DFT results

| Crystal | Space group | Case | Functional | Remark | Result |
|---|---|---|---|---|---|
| (2×2)-O/Ru(0001) (0.25 ML, hcp hollow) | - | surface Ru atom (bonded to 9 Ru, and to N of the adsorbate; 1.1 Å below the adsorbate-free surface's top heavy atom; one of 2 alike) beside intact adsorbed Mo(NMe2)4, coverage 0.99 per nm² | r²SCAN on r²SCAN+rVV10 geometries | partly dissociated, with a bond stretched by over 18% | Bader charge of Ru (ground state) 0.16 e; Bader charge of Ru (with the core hole, counting its charge) -0.14 e |
| one Ru atom on free-standing monolayer graphene with a single C vacancy at 4% biaxial stretching | - | where it lands | r²SCAN+rVV10 | - | Bader charge of Ru 0.67 e; Hirshfeld moment of Ru 0.00 μB; net spin moment 0 μB; shortest Ru-C distance 1.88 Å |
| clean RuAl(110) | - | surface Ru atom (bonded to 6 Al and 4 Ru; level with the surface's top heavy atom; one of 8 alike) | r²SCAN on r²SCAN+rVV10 geometries | - | Bader charge of Ru (ground state) -1.76 e; Bader charge of Ru (with the core hole, counting its charge) -1.59 e |
| WSi2 | I4/mmm, tetragonal | Ru_i center | r2SCAN | - | Bader charge of Ru -2.77 e; magnetic moment of Ru 0.0 μB; relaxation volume 26.5 Å³; shortest Ru-Si distance 2.14 Å; shortest Ru-W distance 2.66 Å |
| amorphous Si3N4 (NH2: 4.3 nm⁻², NH: 4.3 nm⁻²) | - | Ru atom (in C9H10O2Ru; bonded to 8 C) of reacted RuCpEt(CO)2 (inserted into a surface Si-N bond), coverage 0.86 per nm² | r²SCAN on r²SCAN+rVV10 geometries | one small patch, and a learned potential made the glass; the surface is metastable, as it has a lower form; other products may be lower | Bader charge of Ru (ground state) 0.72 e; Bader charge of Ru (with the core hole, counting its charge) 0.39 e; adsorbate's gain of Bader electrons with the core hole (which overstates the charge transfer) 0.20 |
| W | Im-3m, cubic | Ru_W center | r2SCAN | - | Bader charge of Ru -0.75 e; magnetic moment of Ru 0.0 μB; relaxation volume -1.9 Å³; shortest Ru-W distance 2.75 Å |
| an extra Ru atom in amorphous ZrO2 | - | charge +4, mean over cells' lowest sites | r2SCAN | a learned potential made the glass | Bader charge of Ru 1.83 e; net spin moment 2 μB |
| NbC | Fm-3m | Ru on Nb's site | r2SCAN | - | Bader charge of Ru 0.72 e; magnetic moment of Ru 0.0 μB; relaxation volume -2.3 Å³; shortest Ru-C distance 2.19 Å |